Simulation summary

Within HSE06, the (11$\bar{2}$0) surface plane of trigonal lithium hexafluorozirconate (5.0 Å thin film) is found to have an EA of 1.5 eV.

Within r2SCAN, the (010) surface plane of ScBi$_{3}$Se$_{6}$ (scandium bismuth selenide) (P2$_{1}$/m) (6.0 Å thin film) is found to have an EA of 4.2 eV.

The (001) surface plane of GeK$_{2}$MgSe$_{4}$ (I$\bar{4}$2m) (10.0 Å thin film) was studied in WC, where its EA equals 4.4 eV.

Within HISS, the (001) surface plane of MgO$_{6}$Si$_{2}$Sn (C2/c) (10.3 Å thin film) is found to have an EA of 2.4 eV.

The (100) surface plane of CdHg$_{2}$Se$_{2}$Te (Cmc2$_{1}$) (6.6 Å thin film) was studied in HISS, where its EA equals 3.8 eV.

A two-dimensional (2D) nanosheet of S$_{4}$Se$_{2}$Sn$_{3}$ (C2/m) (1 ML) was studied in HSE06@PBE, where its EA equals 5.0 eV.

The (100) surface plane of SrSnS$_{2}$ (strontium tin sulfide) (Pmn2$_{1}$) (4.1 Å thin film) was studied in HSE06, where its EA equals 2.2 eV.

Within LDA, the (001) surface plane of CsTlF$_{2}$ (cesium thallium fluoride) (C2/m) (16.2 Å thin film) is found to have an EA of 2.0 eV.

Within r2SCAN+rVV10, a two-dimensional (2D) nanosheet of MoS$_{2}$Te$_{2}$W (Pm) (2L) (remark: doubtful) is found to have an EA of 5.2 eV.

The (010) surface plane of Ca$_{2}$MgO$_{3}$ (calcium magnesium oxide) (Immm) (11.6 Å thin film) was studied in PBEsol, where its EA equals 1.2 eV.

The (100) surface plane of tetragonal barium peroxide (I4/mmm) (20.8 Å thin film) was studied in r2SCAN, where its EA equals 1.3 eV.

Within LDA+SOC, a two-dimensional (2D) nanosheet of silicon diselenide (SiSe$_{2}$) (P$\bar{4}$m2) (3L) is found to have an EA of 4.1 eV.